Calculated properties

Task: estimate the optB86b-vdW result for neutral antisite molybdenum on the tellurium sublattice (site 4 of 4) in WMo$_3$Te$_8$ (P$\bar{6}$m2) (36-atom supercell, referenced to the pure elements) (remark: doubtful: it includes the strain energy of another functional's geometry).
Answer: E$_f$ 4.2 eV

Task: estimate the BLYP result for a neutral Ni vacancy in Ni2CuZn (Fm-3m) (32-atom cell, from the pure elements) (remark: doubtful: it includes the strain energy of another functional's geometry).
Answer: E$_f$ 0.3 eV

Task: estimate the LDA result for a neutral Al vacancy (next to 3 Ru) in RuNiAl6 (P-6m2) (32-atom cell, from the pure elements).
Answer: E$_f$ 1.4 eV

Q: What does MACE-MPA-0+D3(BJ) (machine-learned potential) give for a neutral Zn interstitial in zinc-blende ZnSe (F-43m) (32-atom cell, Se-rich)?
A: The E$_f$ is 3.6 eV.

Q: What does SevenNet-l3i5 (machine-learned potential) give for a neutral Cl vacancy (next to 1 Ge and 1 Hg) in Cs2HgGeCl6 (Amm2) (30-atom cell, from the pure elements)?
A: The E$_f$ is 1.4 eV.

Q: What does r2SCAN give for a neutral nitrogen vacancy defect (next to 1 Al, 3 In and 2 Sc) in Sc$_2$In$_3$AlN$_6$ (Pm) (24-atom supercell, referenced to the pure elements)?
A: The E$_f$ is 3.1 eV.

Q: What does PBE give for a neutral Nb-on-Ti antisite in HfTiNbN3 (I4mm) (30-atom cell, from the pure elements) (remark: doubtful: it includes the strain energy of another functional's geometry)?
A: The E$_f$ is 1.4 eV.

Task: estimate the MACE-MPA-0+D3(BJ) (machine-learned potential) result for a neutral O vacancy in BaSrZrTiO6 (F-43m) (30-atom cell, from the pure elements).
Answer: E$_f$ 5.6 eV

Q: What does PBEsol give for a neutral iridium vacancy defect in B2 LuIr (Pm$\bar{3}$m) (in the iridium-rich limit, using a cell of 32 atoms)?
A: The E$_f$ is 1.4 eV.

Q: What does PET-OMat-S (machine-learned potential) give for neutral hydrogen in an interstitial position in Na$_5$Cl$_4$Br (R$\bar{3}$m) (30-atom supercell, referenced to the pure elements)?
A: The E$_f$ is 2.4 eV.

Q: What does PET-OMat-S (machine-learned potential) give for neutral antisite nickel on the cobalt sublattice in CoNiGe$_2$ (Pmn2$_1$) (32-atom supercell, referenced to the pure elements)?
A: The E$_f$ is -0.2 eV.

Q: What does LDA give for a neutral I vacancy in Ca3PI3 (Pm-3m) (28-atom cell, from the pure elements) (remark: doubtful)?
A: The E$_f$ is 4.1 eV.